Computed values

According to r2SCAN+U, Mn₂FeNbO₆ [R3] has a mass per unit volume of 5.27 g/cm^3 and an energy relative to the most stable decomposition products of 22 meV atom⁻¹.
According to r2SCAN+D4, Si2H5O(OH) [P1] has a mass per unit volume of 1.35 g/cm^3 and an energy relative to the most stable decomposition products of 136 meV atom⁻¹.